r²SCAN predicts that an O vacancy with added H and F near the interface of amorphous SiO₂ on amorphous InGaZnO₄ (at a depth of 6.4 Å in amorphous InGaZnO₄ from interface 1) (remark: one site in one model; a nearby site is lower; a lower state of another sort isn't counted; a lower structure may be missing; not checked against measurements) has an energy released on binding free H and F atoms, with the system held at charge +2 throughout of 8.56 eV, a ΔE_b (positive if bound) vs. free H and F atoms, E_F = E_v of amorphous InGaZnO₄ of 8.56 eV, a binding energy relative to a free H atom and a free F atom (positive if bound), Fermi level at mid-gap of amorphous InGaZnO₄ of 8.56 eV and a binding energy relative to a free H atom and a free F atom (positive if bound), Fermi level at the CBM of amorphous InGaZnO₄ of 8.56 eV.